{"compound": "cleavage of the Ti–O bond by H₂O₂ (O–O bond retained) in water for the Ti(OH)F₂-OTi(OH)₃ cluster model of TiO₂", "system": "3 added explicit waters, c(etchant) = 1 mol/L, via initial addition of the new group to the metal", "method": "ωB97M-V/SMD//B3LYP-D4", "remark": "this method missed its lab check; includes the metal's uptake of water; the metal may hold too few waters; forms with a further bridge, which can be much lower, were left out", "Gibbs free energy at 25 °C of the 3rd intermediate (bond uncleaved, newly coordinated non-aqua ligand on the metal) minus that of the isolated reactants [kJ/mol]": -55.3, "G_rel of the 4th TS (Ti–O bond-breaking step, 25 °C, separated reactants as reference) [kJ/mol]": -17.0, "Gibbs free energy change from the separated reactants to the product complex at 25 °C [kJ/mol]": -40.4}
{"compound": "β-Si3N4(0001) with 6.0 NH2 and 6.0 NH per nm², then modified (NH2 replaced by Br: 0.7 per nm²)", "system": "recoil ejection of Br from the surface, Br atom 0.28 Å below the topmost atom, with 1 Br-Si bond to the surface, recoil along the outward surface normal, 1.50 nm² cell, 0 K", "method": "PBEsol on r²SCAN geometries", "remark": "not checked against measurements", "vertical dissociation energy for removing a neutral bromine atom at fixed geometry [eV]": 4.55}
{"compound": "Ta-site Bi in amorphous Cu₅₀Ta₅₀", "system": "site-averaged", "method": "PBEsol on r²SCAN geometries", "remark": "the same calculation in r2SCAN missed its lab check; a learned potential made the glass; some hops end in hardly any well; only 2 sites gave a value; sites were chosen for an easy hop of the host's atom", "activation energy of the vacancy hop relative to that of Ta itself (difference in barriers minus vacancy binding) [eV]": -0.89}
{"compound": "amorphous mixed oxide of indium, gallium and zinc in the atomic proportions 3:1:1", "system": "O atom (bonded to 1 In and 2 Zn at 1.96 to 2.01 Å), quenched sample no. 7, free of defects", "method": "DFT-r2SCAN", "remark": "such values missed their lab check; a learned potential made the glass", "¹⁷O C_Q [MHz]": 5.49, "η_Q": 0.28}
{"compound": "amorphous gallium zinc oxide with an atomic Ga:Zn ratio of 1:2", "system": "O atom (bonded to 2 Ga and 1 Zn; 3.54 Å from the defect) at interstitial H (charge -1; as a hydroxyl; nearest metals Zn at 2.4 Å, Zn at 2.6 Å, Zn at 2.6 Å, Zn at 2.6 Å and Zn at 2.7 Å)", "method": "DFT-r2SCAN", "remark": "such values missed their lab check; a learned potential made the glass; metals trap two of the electrons, and in HSE06 such forms are almost never as stable as charge +1; includes a lasting rearrangement of the glass", "¹⁷O C_Q [MHz]": 4.89, "η_Q": 0.53}
{"compound": "F on S's site in free-standing monolayer MoS2 (2H) under 2% biaxial tension", "method": "DFT-HSE06", "q_max (stable charge states) [e]": 1, "lowest stable charge state [e]": 0.00}
{"compound": "the reaction AlI3* → AlI2* + I* on Al-terminated Al3Ta(110) precovered with 8.6 Cl per nm²", "system": "1.4 nm² cell", "method": "harmonic transition-state theory on rev-vdW-DF2", "remark": "this method missed its lab check on clean surfaces' barriers; the surface itself rearranges; the layer rearranges into a lower form than its reference; the layer has a lower arrangement that the search missed; counts from the reactant's rearranged layer; may include a further rebuilding of the surface; may be too fast, as any rise to the separated fragments isn't counted", "log10 k_fwd (s⁻¹) at 200 °C": -1.3, "log10 k_fwd (s⁻¹) at 300 °C": 1.1, "log10 k_fwd (s⁻¹) at 400 °C": 2.8}
{"compound": "the aqueous cleavage of the B-O bond of B(OH)2-OSi(OH)3 (a cluster model of borosilicate glass) by water", "system": "2 further explicit waters, in pure water, associative path", "method": "LC-ωPBE-D3(BJ)/SMD//B3LYP-D4", "remark": "this method missed its lab check", "ΔG(separated reactants → reactant complex) at 25 °C [kJ/mol]": 13.8, "Gibbs free energy of the first transition state (B-O bond formation) relative to the separated reactants at 25 °C [kJ/mol]": 46.3, "ΔG of the first intermediate (adduct) vs. separated reactants at 25 °C [kJ/mol]": 42.4, "ΔG(TS2, 3 H transfers) vs. separated reactants at 25 °C [kJ/mol]": 69.8, "free energy of intermediate 2 (an adduct) with respect to the isolated reactants at 25 °C [kJ/mol]": 58.6, "ΔG(separated reactants → adduct IM3) at 25 °C [kJ/mol]": 67.9}